First-principles data

Br-transfer step from adsorbed SiHBr2 to the W(110) surface, SiHBr2* → SiHBr* + Br* by rev-vdW-DF2 => Br-Si separation at the saddle point for the dissociating bond 2.51 Å, magnitude of the TS imaginary frequency with the slab atoms held fixed 15 cm-1, transition-state net Bader charge of the adsorbate -0.57 e, zero-point vibrational energy correction to the forward reaction barrier -0.01 eV